## (2×1) Si(100) with H on every dimer atom, one each, etch step (*Si)2(*SiH)GeH + F2(g) → (*Si)2GeHF + *SiHF (F2 breaking the Ge-Si dimer bond; Ge in place of the reacting Si atom), cell area 1.18 nm²
r²SCAN+rVV10 results
remark: not checked against measurements
reaction energy (from the separated reactants to the product): -7.01 eV
reaction energy (from the separated reactants to the product, at the best site found): -7.17 eV